First-principles data

Crystal	Space group	System	Theory	Remark	Result
Os₂Al₃	I4/mmm, No. 139	Os self-interstitial	r2SCAN	this method missed its lab check on diffusion in compounds; its lowest form is Os on Al's site plus Al interstitial; a lower path may exist; uses lower magnetic states in which it wasn't relaxed	E_m (∥ c) from the lowest metastable minimum on the path 0.51 eV; transition-state energy for migration along the c axis, referenced to the unreconstructed defect 0.62 eV
Cu₃Al	Pmmn, No. 59	copper–aluminum divacancy, axes labelled so that a is shorter than b	PBEsol	the same calculation in r2SCAN missed its lab check on diffusion in compounds; its lowest form is 2 × Cu vacancy plus Cu on Al's site; a lower path may exist	migration energy along b, referenced to the lowest-energy metastable state on the migration path 0.94 eV; activated-state energy for defect transport in the b direction, measured from the unreconstructed structure 0.88 eV; E_m along c 1.15 eV; Q∥c (formation plus migration), stoichiometric crystal at 300 °C 3.54 eV; E_m (∥ c) from the lowest metastable minimum on the path 0.93 eV; transition-state energy for migration along the c axis, referenced to the unreconstructed defect 0.92 eV